DFT results

rev-vdW-DF2//r²SCAN+rVV10 predicts that the reaction N-H* + Hf(OiPr)4 → N-Hf(OiPr)3* + iPrOH (Hf(OiPr)4 = tetraisopropoxohafnium) at a full inhibitor layer of acetic acid (bound by AcOH + NH2* → C2H3O2* + NH3; 4.3 per nm²) on NH2/NH-terminated amorphous Si3N4 (4.3 NH2/nm², 4.3 NH/nm²) (1.16 nm² cell) (remark: not checked against measurements; its edge-sharing tetrahedra may be unusually reactive; one patch of a glass that a learned potential made; the slab has a lower form) has a saddle-point energy relative to the isolated reactants of 0.88 eV, a transition-state energy difference between the inhibited and uninhibited surfaces (inhibited − uninhibited, each at its best site) of 1.76 eV, an E(adsorbed products) − E(separated reactants) of 0.54 eV and a reaction energy from the separated reactants to the separated products of 0.43 eV.